Simulation summary

Mn$_{6}$N in C2/m, H$_{\mathrm{i}}^{×}$ center, 28-atom cell by HSE -> density of states N(E) averaged over approximately E$_{F}$ ± 0.4 eV 0.729 states/eV per atom
BaMnAl3 in Pm-3m by r2SCAN+rVV10 -> density of states N(E) averaged over approximately E$_{F}$ ± 0.4 eV 0.364 states/eV per atom
Mo$_{4}$V in R$\bar{3}$m by HISS -> density of states N(E) averaged over approximately E$_{F}$ ± 0.4 eV 0.371 states/eV per atom
HfN$_{4}$Nb$_{2}$V in P3m1, Nb$_{\mathrm{V}}^{×}$ center, 32-atom cell by HSE -> density of states N(E) averaged over approximately E$_{F}$ ± 0.4 eV 0.191 states/eV per atom
Ga$_{3}$La$_{4}$Rh in Pmm2, Sc$_{\mathrm{La}}$ center (next to 7 Ga), 1 in 16 by r²SCAN -> density of states N(E) averaged over approximately E$_{F}$ ± 0.4 eV 0.858 states/eV per atom
CaF2-type platinum dialuminide, Mo$_{\mathrm{Pt}}$ center, 1 in 16 by r²SCAN -> density of states N(E) averaged over approximately E$_{F}$ ± 0.4 eV 0.383 states/eV per atom
N$_{7}$Ti$_{4}$Zr$_{3}$ in R$\bar{3}$m, C$_{\mathrm{N}}$ center (site 4 of 4), 4.76% C by HSE -> density of states N(E) averaged over approximately E$_{F}$ ± 0.4 eV 0.300 states/eV per atom
AlCo$_{7}$ in Fm$\bar{3}$m, Al$_{\mathrm{Co}}^{×}$ center (next to 12 Co), 32-atom cell by r²SCAN -> density of states N(E) averaged over approximately E$_{F}$ ± 0.4 eV 0.647 states/eV per atom, electron spin polarization in an energy window around E$_{F}$ -56.30 %, largest on-site spin moment 1.905 μ_B
Rh$_{2}$Zn in I4/mmm by GGA-PBEsol -> density of states N(E) averaged over approximately E$_{F}$ ± 0.4 eV 1.157 states/eV per atom
HfV3Ga2N2 in P3m1, P substituting for N (next to 3 Hf and 3 V), 1 in 8 by GGA-PBEsol -> density of states N(E) averaged over approximately E$_{F}$ ± 0.4 eV 0.660 states/eV per atom
Pb$_{3}$Y in Pm$\bar{3}$m by WC (remark: doubtful) -> density of states N(E) averaged over approximately E$_{F}$ ± 0.4 eV 0.528 states/eV per atom
MoV$_{6}$W in P4/mmm, Vac$_{\mathrm{V}}^{×}$ center (site 2 of 3), 32-atom cell by HSE -> density of states N(E) averaged over approximately E$_{F}$ ± 0.4 eV 1.013 states/eV per atom
CoV in Pm$\bar{3}$m by HSE -> density of states N(E) averaged over approximately E$_{F}$ ± 0.4 eV 0.258 states/eV per atom, electron spin polarization in an energy window around E$_{F}$ 61.96 %, largest on-site spin moment 1.852 μ_B
C$_{6}$Cr$_{23}$ in Fm$\bar{3}$m by TPSS -> density of states N(E) averaged over approximately E$_{F}$ ± 0.4 eV 0.842 states/eV per atom
CaCu$_{4}$Mg$_{8}$ in C2/m, V$_{\mathrm{Cu}}^{×}$ center, 26-atom cell by TM -> density of states N(E) averaged over approximately E$_{F}$ ± 0.4 eV 0.457 states/eV per atom
Co$_{2}$FeNi$_{2}$ in Cm by GGA-PBEsol -> density of states N(E) averaged over approximately E$_{F}$ ± 0.4 eV 1.240 states/eV per atom, electron spin polarization in an energy window around E$_{F}$ -49.76 %, largest on-site spin moment 2.302 μ_B